DFT results

According to r2SCAN meta-GGA, Sr2TiSnO6 [Fm-3m] (remark: doubtful) has an average electron effective mass of 3.17 m_0. At the r2SCAN meta-GGA level, SnSi5Ge5C [Pm] shows an electronic density of states near the Fermi level (within about 0.4 eV) of 0.096 states/eV per atom and a SnSi5Ge6–SnSi5C6 mixing energy (Pm endmembers as reference) of 184.0 meV per atom. At the PBE+D3(BJ) level, a neutral native Mo interstitial in 2H-MoS2 (24 atoms per supercell) shows a maximum change in position of a host atom of 0.955 angstrom. According to PET-MAD-S 1.6 (machine-learned potential), Mg2GeSiN4 [Pc] has a G_Hill of 100.9 GPa and a VRH Young's modulus of 251.6 GPa. According to MACE-MPA-0 (machine-learned potential), a (0001)-oriented AgCu3O2 surface [R-3m] (thickness t = 9.2 Å) has a surface energy of 0.29 J/m². According to DFT (PBEsol), a (11-20)-oriented In4GaAs4Sb surface [R3m] (thickness t = 6.5 Å) has an IP of 4.85 eV. According to r2SCAN+rVV10, the (0001) surface of Fe2S3 [R-3c] (6.9 Å film) (remark: doubtful) has an electronic density of states near the Fermi level (within about 0.2 eV) of 1.056 states/eV per atom. At the HSE06@PBE level, a sheet of Hf3ZrS5Se3 [Pm] (2 layers) shows an IP of 6.38 eV.